a Ge dangling bond (backed by two O and one Ge) with P in place of the Ge near the interface of GeO2 on Ge(001) (model 2), 1.2 Å into the amorphous GeO2 from interface 1 by r²SCAN (remark: one site in one model; not checked against measurements) -> passivation reaction energy (negative if exothermic) exchanging atoms with black P and Ge (Fermi level at mid-gap of Ge) -0.90 eV